* Mg2Sn2GeO8 (space group C2): PBEsol enthalpy of mixing ΔH_mix from the C2/m end members Mg2Ge3O8 and Mg2Sn3O8 15.94 meV/atom